At the r2SCAN on HSE06 geometries level, interstitial Mo in monoclinic HfO2 [P21/c] (charge +3, spin 1/2, about C1 symmetry, nucleus: Mo with 7 O at 2.03 to 2.29 Å and 1 Hf at 2.50 Å, part of the defect and with the most spin) (remark: transition-metal guests' couplings missed their lab check; the orbital term is left out, and may be large) shows an isotropic ⁹⁵Mo hyperfine coupling a of 37.2 MHz and an axial ⁹⁵Mo hyperfine coupling b (A∥ = a + 2b) of -23.0 MHz.